Formula & Functional & Remark & Separation work [J m⁻²] \\
\hline
cubic Al(110) on tetragonal CuGaS2(101) & r2SCAN+rVV10 & this method failed a lab check: work of separation & 1.29 \\